Computed values

Within r²SCAN+D3(BJ)-ATM, Sc substituting for Ca (next to 4 Ag and 4 Zn) in Ca3Ag2Zn (space group P4/mmm) (1 in 12) is found to have a substitutional energy of -0.13 eV.

Within GGA-PBEsol, hydrogen replacing nitrogen in anti-NiAs-type NbN (1-in-18 replacement) is found to have a substitutional energy of 2.90 eV.

Sb substituting for Cu in SrCuO2 (space group Cmcm) (1 in 8) was studied in HSE06 (remark: doubtful: it includes the strain energy of another functional's geometry), where its substitutional energy equals -0.57 eV.

Bismuth replacing tungsten in orthorhombic WP2 (1-in-12 replacement) was studied in r²SCAN, where its substitutional energy equals 5.42 eV.